Calculated properties

Formula & Space group & System & Theory & Remark & Result \\
\hline
CrLiCs$_2$I$_6$ & P$\bar{3}$m1 & I-site Te, 1 in 18 & HSE06 & doubtful & theoretical widest gap near the Fermi level 1.490 eV \\
Zn$_3$BPO$_7$ & Cm & O-site Se (site 1 of 9), 1 in 28 & PBEsol & - & theoretical widest gap near the Fermi level 2.811 eV; theoretical gap between filled and empty levels 2.811 eV \\